DFT results

r2SCAN gives a random mixed crystal of Ir1−xPtx (x = 0.508) (Fm-3m, cubic) an alloy mixing energy E_mix of 66.0 meV/atom, an alloy interaction parameter of 0.264 eV per shared site, a D_calc of 21.81 g cm⁻³ and a departure of the cell volume from Vegard's law (positive if larger) of 0.0 %. r2SCAN predicts that a random alloy of V1.75Nb0.25O5 (C2/c) has an alloy mixing energy E_mix of 4.9 meV/atom, an alloy interaction parameter of 0.158 eV per shared site, a D_calc of 4.36 g cm⁻³ and a departure of the cell volume from Vegard's law (positive if larger) of 0.5 %.